Calculated properties

GeSiCSn (Pm, #6) | PBEsol | shortest center-to-vertex distance in the Si coordination polyhedron 1.841 Å | distance from Si to its farthest first-shell neighbor 1.877 Å
Hg₂SSe (Pmc2₁, #26) | PET-OMat-S+D3(BJ) (machine-learned potential) | mean atomic volume 27.7 A^3/atom
RbGeI₃ (Pm3̄m, #221), on the lattice of CsGeI3 | r2SCAN | computed E_gap 0.57 eV
Co₂Ni₃Cu₃ (P4mm, #99), +2% biaxial strain in the (110) plane | PBEsol | electron spin polarization in an energy window around E_F -65.16 % | direction-averaged in-plane stress σ_ip (positive for tension) 3.251 GPa
AlB₃P₄ (Pmm2, #25) | PBE+D3 | computed E_gap 0.32 eV
SrIn₂P₂ (P6₃/mmc, #194), -1.5% uniaxial strain along [0001] | PBE | hole effective mass (harmonic mean over directions) 0.080 m₀
HfTi2VS8 (P2/m) | PBE (remark: doubtful: it includes the strain energy of another functional's geometry) | formation energy from the elements -1.18 eV atom⁻¹
KLiNb₂O₆ (R3m, #160), +1.6% biaxial strain in the (0001) plane, other dimensions held | PET-OMat-S (machine-learned potential) | ΔE vs. the undeformed cell 3.258 meV/atom | direction-averaged in-plane stress σ_ip (positive for tension) 1.840 GPa
NbWC₂ (Pmm2, #25) | PBEsol | average DOS within approximately ±0.2 eV of the Fermi level 0.619 states/eV per atom | mean Fermi speed 3.643 10⁵ m/s
W₃MoSe₈ (P6̄m2, #187), +1% biaxial strain in the (0001) plane | PET-OMat-S+D3(BJ) (machine-learned potential) | mean atomic volume 20.2 A^3/atom
cubic diamond (C), -1% biaxial strain in the (001) plane | r2SCAN (remark: without LO-TO splitting) | ω_max(Γ) 1350 cm-1 [experiment: unstrained C (diamond, Fd-3m): highest zone-centre phonon 1332 cm⁻¹ (single crystal, T2g, Raman)]
In₇N₂P₃As₂ (Imm2, #44) | GFN1-xTB (tight binding) | mean atomic volume 23.7 A^3/atom
In₂Ga₂S₃Se (P3m1, #156) | revPBE+D3(BJ) | hole effective mass (harmonic mean over directions) 0.424 m₀
rock-salt SnTe (Fm3̄m, #225) | PBEsol | a 6.287 Å | density 6.584 g/cm^3 | mean distance to the closest neighbouring atom 3.143 Å [experiment: a = 6.314 Å (NaCl type), density 6.45 g/cm³ (298 K)]
InGaAs2 (Cm), Cm order with 39% unlike pairs | PET-OMat-S+D3(BJ) (machine-learned potential) | E_rel (reference: Cm ordering, 56% unlike pairs) 3.496 meV/atom
CuAu-ordered Ga₂PAs (P4̄m2, #115), -1.6% biaxial strain in the (001) plane | MACE-MPA-0 (machine-learned potential) | mean atomic volume 21.8 A^3/atom